Simulation summary

Q: What does DFT-PBEsol give for HfZrAg8 [C2/m]?
A: The density of states within about 0.2 eV of the Fermi energy is 0.425 states/eV per atom, the GH is 36.49 GPa, the Young's modulus (Voigt–Reuss–Hill average) is 99.56 GPa, the νH is 0.364, the polycrystalline longitudinal sound velocity is 3.983 km/s and the speed of sound (shear waves, polycrystal) is 1.840 km/s.

Q: What does DFT-PBEsol give for Co3RuAg6Cu6 [Pm] (-0.5% uniaxial strain along [100])?
A: The lattice constant a is 4.614 angstrom, the b-axis length is 2.663 angstrom, the length of lattice vector c is 17.51 angstrom, the calculated density is 10.12 g/cc, the mean NN distance is 2.601 angstrom and the smallest first-neighbour distance of silver is 2.655 angstrom.

Q: What does GLLB-SC give for CdPbSe₂ [P6₃mc, No. 186] (uniaxially strained by -4.5% along [112̄0], zero transverse strain)?
A: The hole effective mass (harmonic mean over directions) is 1.086 m0.

Task: estimate the mBJ result for C [C2/m, No. 12] (under uniaxial strain of +1% in the [100] direction).
Answer: hole effective mass (harmonic mean over directions) 0.548 m0
In experiments on unstrained C (diamond, Fd-3m), the hole mass is 0.75 m_e (300 K, density-of-states).